DFT results

Crystal  Space group  Theory  Result
CaTl₂RbCl₅  Immm  r2SCAN+rVV10  mean Bader charge (Rb) 0.90 e; mean Bader charge (Tl) 0.75 e; mean Bader charge (Ca) 1.57 e; mean Bader charge (Cl) -0.79 e
Ba₄NaB₁₀O₁₈BrF₂  P2₁/c  r2SCAN  mean Bader charge (Na) 0.89 e; mean Bader charge (Ba) 1.68 e; mean Bader charge (B) 2.43 e; mean Bader charge (O) -1.64 e; mean Bader charge (Br) -0.78 e; mean Bader charge (F) -0.86 e